| compound | case | method | result |
|---|---|---|---|
| wurtzite GaN with Be on 16.7% of the cation sites and Zr on 16.7% of the cation sites | stress-free, one quasi-random Ga32Be8Zr8N48 cell | r2SCAN+rVV10 | cell volume per cation 22.63 Å^3; ratio of the c to the a lattice parameter 1.584; mean internal coordinate u 0.3843 |
| polar orthorhombic (Pca21) Hf0.5Zr0.5O2 with Ti on 6.25% of the cation sites | (001) film at 0% biaxial strain, one quasi-random Hf15Zr15Ti2O64 cell | r2SCAN+rVV10 | cell volume per cation 33.21 Å^3; mean displacement of the anions along the polar axis from the cubic fluorite positions 0.283 angstrom; average biaxial film stress σ_f (compressive negative) 0.0 GPa |